First-principles data

r2SCAN+rVV10 predicts that Fe substituting for Cu (site 3 of 3) in Co4Ag5Cu3 (P3m1) (11.1% Fe) has a density of states within about 0.4 eV of the Fermi level of 0.542 states/eV per atom, a spin polarisation near the Fermi level of -51.00 %, a net spin moment of the cell of 25.65 μB and a largest spin moment on one atom of 3.112 μB.

r2SCAN gives the point defect S_i (q = 0) in Y6As5S (#12) (36-atom cell, from the pure elements) a formation energy of 1.7 eV.